Computed values

With DFT (PBEsol), we obtain for H segregated at the Σ3 (111)[1-10] symmetric tilt grain boundary in fcc Rh (one impurity atom per 0.75 nm²) (remark: the same calculation in r2SCAN missed its lab check) a lowest segregation energy, referenced to an interstitial site in bulk Rh (negative values favour segregation) of 0.01 eV.